First-principles data

PET-MAD-S 1.6 (machine-learned potential) run on tetragonal CuO [P42/mmc, no. 131], (100) in-plane biaxial strain of +4.5%, no out-of-plane cell relaxation finished: ΔE vs. the undeformed cell = 54.19 meV atom⁻¹, mean in-plane stress σ∥ (positive = tensile) = 16.52 GPa
optB88-vdW run on trigonal HfPt3S8 [P-3m1, no. 164], biaxially strained by +3% in the (0001) plane finished: ΔE vs. the undeformed cell = 21.05 meV atom⁻¹, mean in-plane stress σ∥ (positive = tensile) = 5.530 GPa
PBEsol+D3 run on orthorhombic AgCu2PS4 [Pmn21, no. 31], biaxially strained by +1.6% in the (001) plane finished: ΔE vs. the undeformed cell = 4.326 meV atom⁻¹, mean in-plane stress σ∥ (positive = tensile) = 2.465 GPa
PET-MAD-S 1.6 (machine-learned potential) run on HfSiO4 [I41/amd], +1% biaxial strain in the (100) plane finished: ΔE vs. the undeformed cell = 3.633 meV atom⁻¹, mean in-plane stress σ∥ (positive = tensile) = 5.327 GPa
GFN1-xTB (tight binding) run on rhombohedral ordered Sn0.25Si0.25Ge0.5 [R3m, no. 160], (0001) in-plane biaxial strain of +3%, no out-of-plane cell relaxation finished: ΔE vs. the undeformed cell = 19.21 meV atom⁻¹, mean in-plane stress σ∥ (positive = tensile) = 3.672 GPa
PET-OMat-S (machine-learned potential) run on K2NiF4-type Sr2TiO4, +4.5% shear, axes [100] and [001] finished: ΔE vs. the undeformed cell = 6.227 meV atom⁻¹, shearing stress (τ) = 3.086 GPa
Stillinger-Weber (force field) run on Cd2Zn3S3Se2 [Imm2], +3% biaxial strain in the (010) plane, other dimensions held finished: ΔE vs. the undeformed cell = 19.94 meV atom⁻¹, mean in-plane stress σ∥ (positive = tensile) = 4.445 GPa
r2SCAN meta-GGA run on monoclinic CdHg2ZnS4 [Cm, no. 8], -1% axial strain in the [100] direction finished: ΔE vs. the undeformed cell = 0.532 meV atom⁻¹, tension-positive uniaxial stress = -0.704 GPa
DFT-LDA run on rhombohedral GeSb2S4 [R-3m, no. 166], biaxially strained by -3% in the (0001) plane finished: ΔE vs. the undeformed cell = 15.70 meV atom⁻¹, mean in-plane stress σ∥ (positive = tensile) = -4.000 GPa
SG4 run on monoclinic Ag2ZnSiO4 [Pc, no. 7], -1% axial strain in the [001] direction finished: ΔE vs. the undeformed cell = 0.160 meV atom⁻¹, tension-positive uniaxial stress = -0.384 GPa
vdW-DF-cx run on tetragonal RbAuC2 [P4/mmm, no. 123], -4.5% axial strain in the [001] direction finished: ΔE vs. the undeformed cell = 75.67 meV atom⁻¹, tension-positive uniaxial stress = -22.70 GPa
PET-OMat-S (machine-learned potential) run on rhombohedral MgGeN2 [R3m, no. 160], biaxially strained by +1% in the (10-10) plane finished: ΔE vs. the undeformed cell = 1.937 meV atom⁻¹, mean in-plane stress σ∥ (positive = tensile) = 2.501 GPa
PET-OMat-S (machine-learned potential) run on triclinic ordered GaSe0.75S1.25 [P1, no. 1], biaxially strained by +2.4% in the (001) plane finished: ΔE vs. the undeformed cell = 3.887 meV atom⁻¹, mean in-plane stress σ∥ (positive = tensile) = 0.744 GPa
GFN1-xTB (tight binding) run on hexagonal ordered Sn0.25Si0.75 [P-6m2, no. 187], +1% axial strain in the [0001] direction finished: ΔE vs. the undeformed cell = 0.998 meV atom⁻¹, tension-positive uniaxial stress = 1.170 GPa
DFT (PBEsol) run on monoclinic LiHSe [Cc, no. 9], +0.8% axial strain in the [001] direction finished: ΔE vs. the undeformed cell = 0.085 meV atom⁻¹, tension-positive uniaxial stress = 0.197 GPa
HSE06 hybrid DFT run on orthorhombic RuPtO4 [Cmmm, no. 65], biaxially strained by -1.2% in the (001) plane finished: ΔE vs. the undeformed cell = 4.504 meV atom⁻¹, mean in-plane stress σ∥ (positive = tensile) = -5.835 GPa
SevenNet-l3i5 (machine-learned potential) run on MgZn4Se2Te3 [R3m], +2% uniaxial strain along [1-100] finished: ΔE vs. the undeformed cell = 1.794 meV atom⁻¹, tension-positive uniaxial stress = 1.035 GPa
r2SCAN+D3(BJ) run on trigonal ordered GaSe0.5S0.5 [P3m1, no. 156], +0.5% axial strain in the [1-100] direction finished: ΔE vs. the undeformed cell = 0.184 meV atom⁻¹, tension-positive uniaxial stress = 0.511 GPa
rigid-ion Morse (force field) run on K2NiF4-type Ca2SiO4 [I4/mmm], +1% biaxial strain in the (100) plane finished: ΔE vs. the undeformed cell = 1.551 meV atom⁻¹, mean in-plane stress σ∥ (positive = tensile) = 2.236 GPa
GFN1-xTB (tight binding) run on rock-salt GaN, biaxially strained by +1.5% in the (110) plane finished: ΔE vs. the undeformed cell = 3.154 meV atom⁻¹, mean in-plane stress σ∥ (positive = tensile) = 2.865 GPa
PET-OMAD-S+D3(BJ) (machine-learned potential) run on tetragonal BeZn3Te4 [I-42m, no. 121], biaxially strained by -1% in the (001) plane finished: ΔE vs. the undeformed cell = 1.234 meV atom⁻¹, mean in-plane stress σ∥ (positive = tensile) = -0.786 GPa
LAK run on cubic LiZrPtGa [F-43m, no. 216], biaxially strained by +4.5% in the (001) plane finished: ΔE vs. the undeformed cell = 34.56 meV atom⁻¹, mean in-plane stress σ∥ (positive = tensile) = 7.311 GPa
rigid-ion Morse (force field) run on LiNbO3-type MgTiO3 [R3c], -1% uniaxial strain along [11-20] finished: ΔE vs. the undeformed cell = 0.899 meV atom⁻¹, tension-positive uniaxial stress = -2.784 GPa
HISS run on D03 Fe3Si, -1.6% axial strain in the [001] direction (remark: doubtful) finished: ΔE vs. the undeformed cell = -90.77 meV atom⁻¹, tension-positive uniaxial stress = 8.291 GPa